orthorhombic Al₆N₃P₂As (Pmm2), at 16 GPa
functional: hybrid DFT (HSE06)
D(E) averaged from about 0.4 eV below to about 0.4 eV above E_F: 0.072 states/eV per atom

cubic NbMn₂Ga (Fm3̄m), no spin
functional: HSE12
D(E) averaged from about 0.4 eV below to about 0.4 eV above E_F: 0.975 states/eV per atom
total energy relative to the ferromagnetically initialized calculation: 2389 meV per Mn atom

trigonal W₂Sn₃S₂Se₈ (P3m1)
functional: TASK
D(E) averaged from about 0.4 eV below to about 0.4 eV above E_F: 0.224 states/eV per atom

SrCaMgIn7 (P-4m2)
functional: BEEF-vdW
D(E) averaged from about 0.4 eV below to about 0.4 eV above E_F: 0.341 states/eV per atom

TaV3Ir2Co4 (Amm2)
functional: DFT (r2SCAN)
D(E) averaged from about 0.4 eV below to about 0.4 eV above E_F: 0.868 states/eV per atom

GdSn3 (P4/mmm), -1.5% uniaxial strain along [110], other dimensions held
functional: MS0
D(E) averaged from about 0.4 eV below to about 0.4 eV above E_F: 0.497 states/eV per atom
largest local magnetic moment (spin contribution): 6.919 Bohr magnetons

hexagonal VPtAl (P6₃/mmc), spins alternating (0001) planes
functional: DFT (r2SCAN)
remark: doubtful: this method may have relaxed the cell to another structure than the given one
D(E) averaged from about 0.4 eV below to about 0.4 eV above E_F: 0.621 states/eV per atom
spin polarization near E_F: -20.12 %
largest local magnetic moment (spin contribution): 2.059 Bohr magnetons
total energy referenced to the ferromagnetically initialised calculation: -180.9 meV per V atom

RhCoRu2Ni2 (Cm), at 16 GPa
functional: DFT-PBEsol
D(E) averaged from about 0.4 eV below to about 0.4 eV above E_F: 1.366 states/eV per atom
spin polarization near E_F: -5.92 %
largest local magnetic moment (spin contribution): 1.173 Bohr magnetons

orthorhombic Ti₅NbCu₆ (Immm), on the lattice of Ti5NbIr6
functional: DFT-PBEsol
D(E) averaged from about 0.4 eV below to about 0.4 eV above E_F: 1.099 states/eV per atom

trigonal ordered ZrSe₁.₂Te₀.₈ (P3̄m1), -0.5% biaxial strain in the (0001) plane
functional: hybrid DFT (HSE06)
D(E) averaged from about 0.4 eV below to about 0.4 eV above E_F: 0.178 states/eV per atom

Cr2AuSe4 (Fd-3m)
functional: r2SCAN+SOC
D(E) averaged from about 0.4 eV below to about 0.4 eV above E_F: 0.345 states/eV per atom
largest local magnetic moment (spin contribution): 3.115 Bohr magnetons
magnitude of the largest atomic orbital magnetic moment: 0.036 Bohr magnetons

monoclinic Nb₂CrMn₃Co₆ (C2/m)
functional: hybrid DFT (HSE06)
D(E) averaged from about 0.4 eV below to about 0.4 eV above E_F: 0.253 states/eV per atom
spin polarization near E_F: 49.90 %
largest local magnetic moment (spin contribution): 3.719 Bohr magnetons

monoclinic ReSnTeS₂Se (Cm)
functional: DFT-PBEsol
D(E) averaged from about 0.4 eV below to about 0.4 eV above E_F: 0.413 states/eV per atom

rhombohedral Au₆In₅Bi (R32), +4.5% uniaxial strain along [1-100]
functional: optB86b-vdW
D(E) averaged from about 0.4 eV below to about 0.4 eV above E_F: 0.386 states/eV per atom

Zr2TiMo9 (Immm)
functional: HSEsol
D(E) averaged from about 0.4 eV below to about 0.4 eV above E_F: 0.509 states/eV per atom

UPdSb2 (P4/nmm), +1% biaxial strain in the (001) plane
functional: hybrid DFT (HSE06)
remark: doubtful: the cells may be in different spin or electronic states, so their differences needn't come from the stated change
D(E) averaged from about 0.4 eV below to about 0.4 eV above E_F: 0.463 states/eV per atom
largest local magnetic moment (spin contribution): 2.053 Bohr magnetons